Calculated properties

We ran HSE06 + spin-orbit coupling on the AlN/In0.125Al0.5Ga0.375N heterojunction, pseudomorphic on AlN(0001) (remark: this method failed a lab check: barrier for holes) and found that its VBO (AlN − In0.125Al0.5Ga0.375N) is -0.755 eV.

When SrTiO3/LaAl0.75Sc0.25O3 on LaAl0.75Sc0.25O3(001) is calculated with a dielectric-dependent hybrid + spin-orbit coupling, the VBO (SrTiO3 − LaAl0.75Sc0.25O3) is 0.225 eV, the calculated band gap Eg of SrTiO3 is 3.545 eV and the calculated band gap Eg of LaAl0.75Sc0.25O3 is 5.934 eV.

When the CaTi0.25Sn0.75O3/KNbO3 heterojunction, pseudomorphic on NaTaO3(001) is calculated with a dielectric-dependent hybrid + spin-orbit coupling, the VBO (CaTi0.25Sn0.75O3 − KNbO3) is -0.455 eV, the calculated band gap Eg of CaTi0.25Sn0.75O3 is 5.619 eV and the calculated band gap Eg of KNbO3 is 2.997 eV.

When the K0.5Ag0.5Nb0.75Sb0.25O3/NaSb0.5Nb0.5O3 heterojunction, pseudomorphic on K0.5Ag0.5Nb0.75Sb0.25O3(001) is calculated with a dielectric-dependent hybrid + spin-orbit coupling, the VBO (K0.5Ag0.5Nb0.75Sb0.25O3 − NaSb0.5Nb0.5O3) is 0.525 eV, the calculated band gap Eg of K0.5Ag0.5Nb0.75Sb0.25O3 is 2.969 eV and the calculated band gap Eg of NaSb0.5Nb0.5O3 is 4.363 eV.

We ran HSE06 + spin-orbit coupling on the AlSb0.375P0.625/Mg0.0625Zn0.9375Se heterojunction, pseudomorphic on Ge(110) and found that its VBO (AlSb0.375P0.625 − Mg0.0625Zn0.9375Se) is 1.082 eV, its calculated band gap Eg of AlSb0.375P0.625 is 1.252 eV and its calculated band gap Eg of Mg0.0625Zn0.9375Se is 2.373 eV.

When the Ge/Ga0.1875Al0.8125As heterojunction, pseudomorphic on GaAs(110) is calculated with HSE06 + spin-orbit coupling, the VBO (Ge − Ga0.1875Al0.8125As) is 1.132 eV, the calculated band gap Eg of Ge is 0.711 eV and the calculated band gap Eg of Ga0.1875Al0.8125As is 1.961 eV.

We ran HSE06 + spin-orbit coupling on Ge/AlAs0.1875P0.8125 on Si0.0625Ge0.9375(110) and found that its VBO (Ge − AlAs0.1875P0.8125) is 1.536 eV, its calculated band gap Eg of Ge is 0.698 eV and its calculated band gap Eg of AlAs0.1875P0.8125 is 2.014 eV.

We ran a dielectric-dependent hybrid + spin-orbit coupling on the β-AlGaO3/β-Ga1.75Al0.25O3 heterojunction, pseudomorphic on β-Ga1.75Al0.25O3(001) (remark: this method failed a lab check: barrier for holes) and found that its VBO (β-AlGaO3 − β-Ga1.75Al0.25O3) is -0.085 eV.

We ran a dielectric-dependent hybrid + spin-orbit coupling on PbZr0.75Sn0.25O3/PbHfO3 on LaScO3(001) and found that its VBO (PbZr0.75Sn0.25O3 − PbHfO3) is -0.097 eV, its calculated band gap Eg of PbZr0.75Sn0.25O3 is 3.487 eV and its calculated band gap Eg of PbHfO3 is 3.482 eV.

When the Sr0.5Ca0.5Zr0.5Sn0.5O3/KNbO3 heterojunction, pseudomorphic on Ba0.5Ca0.5SnO3(001) is calculated with a dielectric-dependent hybrid + spin-orbit coupling, the VBO (Sr0.5Ca0.5Zr0.5Sn0.5O3 − KNbO3) is -0.808 eV, the calculated band gap Eg of Sr0.5Ca0.5Zr0.5Sn0.5O3 is 6.589 eV and the calculated band gap Eg of KNbO3 is 2.803 eV.

We ran HSE06 + spin-orbit coupling on the ZnSe0.75S0.25/In0.25Al0.5Ga0.25P heterojunction, pseudomorphic on GaAs0.625P0.375(110) and found that its VBO (ZnSe0.75S0.25 − In0.25Al0.5Ga0.25P) is -0.385 eV, its calculated band gap Eg of ZnSe0.75S0.25 is 2.508 eV and its calculated band gap Eg of In0.25Al0.5Ga0.25P is 2.181 eV.

When the SrTiO3/SrTi0.5Hf0.5O3 heterojunction, pseudomorphic on SrTi0.5Hf0.5O3(001) is calculated with a dielectric-dependent hybrid + spin-orbit coupling, the VBO (SrTiO3 − SrTi0.5Hf0.5O3) is 0.558 eV, the calculated band gap Eg of SrTiO3 is 3.355 eV and the calculated band gap Eg of SrTi0.5Hf0.5O3 is 4.728 eV.

When the NaNbO3/Pb0.5Ca0.5SnO3 heterojunction, pseudomorphic on SrTiO3(001) is calculated with a dielectric-dependent hybrid + spin-orbit coupling, the VBO (NaNbO3 − Pb0.5Ca0.5SnO3) is -1.018 eV, the calculated band gap Eg of NaNbO3 is 3.481 eV and the calculated band gap Eg of Pb0.5Ca0.5SnO3 is 3.514 eV.

We ran a dielectric-dependent hybrid + spin-orbit coupling on KTa0.75Nb0.25O3/PbTiO3 on SrTiO3(001) and found that its VBO (KTa0.75Nb0.25O3 − PbTiO3) is -1.257 eV, its calculated band gap Eg of KTa0.75Nb0.25O3 is 3.551 eV and its calculated band gap Eg of PbTiO3 is 2.410 eV.

We ran a dielectric-dependent hybrid + spin-orbit coupling on the NaNb0.5Ta0.5O3/Bi0.5La0.5InO3 heterojunction, pseudomorphic on BaTiO3(001) and found that its VBO (NaNb0.5Ta0.5O3 − Bi0.5La0.5InO3) is -0.573 eV, its calculated band gap Eg of NaNb0.5Ta0.5O3 is 3.544 eV and its calculated band gap Eg of Bi0.5La0.5InO3 is 4.018 eV.

When In0.0625Al0.3125Ga0.625N/GaN on GaN(0001) is calculated with HSE06 + spin-orbit coupling (remark: this method failed a lab check: barrier for holes), the VBO (In0.0625Al0.3125Ga0.625N − GaN) is -0.084 eV.

We ran HSE06 + spin-orbit coupling on the Ga0.375Al0.625N/GaN heterojunction, pseudomorphic on GaN(10−10) (remark: this method failed a lab check: barrier for holes) and found that its VBO (Ga0.375Al0.625N − GaN) is -0.450 eV.

We ran HSE06 + spin-orbit coupling on the In0.0625Al0.75Ga0.1875N/AlN heterojunction, pseudomorphic on Al0.25Ga0.75N(0001) (remark: this method failed a lab check: barrier for holes) and found that its VBO (In0.0625Al0.75Ga0.1875N − AlN) is 0.110 eV.

When the Ag0.5Na0.5SbO3/LaGaO3 heterojunction, pseudomorphic on Ag0.5Na0.5SbO3(001) is calculated with a dielectric-dependent hybrid + spin-orbit coupling, the VBO (Ag0.5Na0.5SbO3 − LaGaO3) is 0.709 eV, the calculated band gap Eg of Ag0.5Na0.5SbO3 is 1.638 eV and the calculated band gap Eg of LaGaO3 is 5.933 eV.

We ran a dielectric-dependent hybrid + spin-orbit coupling on SrSnO3/LaAl0.25Sc0.75O3 on AgTaO3(001) and found that its VBO (SrSnO3 − LaAl0.25Sc0.75O3) is -0.855 eV, its calculated band gap Eg of SrSnO3 is 4.667 eV and its calculated band gap Eg of LaAl0.25Sc0.75O3 is 6.292 eV.

We ran a dielectric-dependent hybrid + spin-orbit coupling on PbZrO3/BaSn0.5Ge0.5O3 on BaSn0.5Ge0.5O3(001) and found that its VBO (PbZrO3 − BaSn0.5Ge0.5O3) is 1.041 eV, its calculated band gap Eg of PbZrO3 is 3.333 eV and its calculated band gap Eg of BaSn0.5Ge0.5O3 is 2.042 eV.

When Zn0.1875Mg0.8125S/Ge on Ge(110) is calculated with HSE06 + spin-orbit coupling, the VBO (Zn0.1875Mg0.8125S − Ge) is -2.979 eV, the calculated band gap Eg of Zn0.1875Mg0.8125S is 4.110 eV and the calculated band gap Eg of Ge is 0.716 eV.

We ran a dielectric-dependent hybrid + spin-orbit coupling on the KSb0.5Ta0.5O3/KNbO3 heterojunction, pseudomorphic on SrTiO3(001) and found that its VBO (KSb0.5Ta0.5O3 − KNbO3) is -0.560 eV, its calculated band gap Eg of KSb0.5Ta0.5O3 is 5.484 eV and its calculated band gap Eg of KNbO3 is 2.983 eV.

We ran HSE06 + spin-orbit coupling on the Mg0.75Cd0.25S/In0.3125Ga0.6875P0.875Sb0.125 heterojunction, pseudomorphic on Ge(110) and found that its VBO (Mg0.75Cd0.25S − In0.3125Ga0.6875P0.875Sb0.125) is -2.151 eV, its calculated band gap Eg of Mg0.75Cd0.25S is 3.708 eV and its calculated band gap Eg of In0.3125Ga0.6875P0.875Sb0.125 is 1.626 eV.

When the CdSe0.6875S0.3125/Ga0.125Al0.875Sb heterojunction, pseudomorphic on Ga0.125Al0.875Sb(110) is calculated with HSE06 + spin-orbit coupling, the VBO (CdSe0.6875S0.3125 − Ga0.125Al0.875Sb) is -1.281 eV, the calculated band gap Eg of CdSe0.6875S0.3125 is 1.408 eV and the calculated band gap Eg of Ga0.125Al0.875Sb is 1.471 eV.

When the BaTiO3/Na0.5K0.5SbO3 heterojunction, pseudomorphic on SrTiO3(001) is calculated with a dielectric-dependent hybrid + spin-orbit coupling, the VBO (BaTiO3 − Na0.5K0.5SbO3) is 0.927 eV, the calculated band gap Eg of BaTiO3 is 3.203 eV and the calculated band gap Eg of Na0.5K0.5SbO3 is 2.540 eV.

We ran HSE06 + spin-orbit coupling on the Ga0.875Al0.125N/In0.1875Al0.1875Ga0.625N heterojunction, pseudomorphic on ZnO(0001) (remark: this method failed a lab check: barrier for holes) and found that its VBO (Ga0.875Al0.125N − In0.1875Al0.1875Ga0.625N) is -0.049 eV.

We ran a dielectric-dependent hybrid + spin-orbit coupling on the β-Ga0.75Al1.25O3/β-Ga1.75Al0.25O3 heterojunction, pseudomorphic on β-Ga0.75Al1.25O3(001) (remark: this method failed a lab check: barrier for holes) and found that its VBO (β-Ga0.75Al1.25O3 − β-Ga1.75Al0.25O3) is -0.173 eV.

We ran a dielectric-dependent hybrid + spin-orbit coupling on the BaTiO3/LaScO3 heterojunction, pseudomorphic on BaTiO3(001) and found that its VBO (BaTiO3 − LaScO3) is 0.210 eV, its calculated band gap Eg of BaTiO3 is 3.187 eV and its calculated band gap Eg of LaScO3 is 6.198 eV.

We ran HSE06 + spin-orbit coupling on the Ga0.25Al0.75N/Ga0.75Al0.25N heterojunction, pseudomorphic on AlN(0001) (remark: this method failed a lab check: barrier for holes) and found that its VBO (Ga0.25Al0.75N − Ga0.75Al0.25N) is -0.518 eV.

When the KNbO3/SrSnO3 heterojunction, pseudomorphic on SrZr0.5Hf0.5O3(001) is calculated with a dielectric-dependent hybrid + spin-orbit coupling, the VBO (KNbO3 − SrSnO3) is 0.819 eV, the calculated band gap Eg of KNbO3 is 2.698 eV and the calculated band gap Eg of SrSnO3 is 4.063 eV.

When the LaSc0.25Al0.75O3/Na0.5K0.5TaO3 heterojunction, pseudomorphic on LaSc0.25Al0.75O3(001) is calculated with a dielectric-dependent hybrid + spin-orbit coupling, the VBO (LaSc0.25Al0.75O3 − Na0.5K0.5TaO3) is 0.173 eV, the calculated band gap Eg of LaSc0.25Al0.75O3 is 5.934 eV and the calculated band gap Eg of Na0.5K0.5TaO3 is 4.096 eV.